First-principles data

| formula | system | theory | distance between the niobium solute and its closest rhodium neighbor [angstrom] | Bader charge of the Nb solute [e] | Voronoi cell volume of the Nb solute [Å3] |
|---|---|---|---|---|---|
| Nb located at the Σ5 (001) twist grain boundary of fcc Rh | site of lowest segregation energy, one solute atom per 0.72 nm² | r2SCAN | 2.63 | 1.52 | 13.9 |